α-cristobalite SiO2(101) with 4.9 single silanols per nm², reaction O-BCl2* + H2 → O-BHCl* + HCl (co-reactant's ligand exchange; following O-H* + BCl3 → O-BCl2* + HCl; the grafted B is bonded to one O of the surface), 1.63 nm² cell; transition-state theory on rev-vdW-DF2//r2SCAN+rVV10 (remark: r2SCAN+rVV10 missed its lab check on barriers); log10 of the reaction rate per free site (s⁻¹) from the gas phase at 1 Torr and 100 °C: -17.3; log10 of the reaction rate per free site (s⁻¹) from the gas phase at 1 Torr and 200 °C: -12.8; log10 of the reaction rate per free site (s⁻¹) from the gas phase at 1 Torr and 300 °C: -9.9; log10 of the reaction rate per free site (s⁻¹) from the gas phase at 1 Torr and 400 °C: -7.9
wet chemical oxidation of the In-As bond in InAs (cluster model In(OH)2(H2O)-AsH2) by aqueous H2O2, with 6 extra water molecules treated explicitly, 1 mol L⁻¹ etchant, oxidation via a multistep mechanism; ωB97M-V/C-PCM//B3LYP-D4 (remark: this method missed its lab check; includes the metal's uptake of water; the metal may hold too few waters); G_rel of the reactant complex (RC) at 25 °C, with the infinitely separated reactants set to zero: -38.2 kJ/mol; relative Gibbs free energy of TS1 (In-O bond forming and 2 H transfers, 25 °C, separated reactants set to zero): -5.3 kJ/mol; Gibbs free energy of the intermediate (bond intact, new non-water ligand on the metal) relative to the separated reactants at 25 °C: -28.0 kJ/mol; free energy of the product complex with respect to the isolated reactants at 25 °C: -291.4 kJ/mol
aqueous-phase rupture of the Sn–O linkage by H3PO4 in a tin-oxo photoresist modeled as the cluster Sn(CH3)(OH)2-OSn(OH)2CH3, extra explicit waters: 3, etchant: 1 M, path: new group binds to the metal first; LC-ωPBE-D3(BJ)/SMD//B3LYP-D4 (remark: this method missed its lab check; no saddle was found, so a constrained structure stands in for it; includes the metal's uptake of water; the metal may hold too few waters; forms with a further bridge, which can be much lower, were left out); Gibbs energy at 25 °C of the second transition state, where the tin–oxygen bond breaks, referenced to infinitely separated reactants: -28.1 kJ/mol
zinc blende CdTe, As_Te, charge -1, atom: Cd with 1 As at 2.59 Å and 3 Te at 2.89 Å, 2.6 Å from the defect; r2SCAN; ground-state q_Bader(Cd): 0.57 e; Bader charge difference Δq of Cd (defective minus pristine crystal): -0.03 e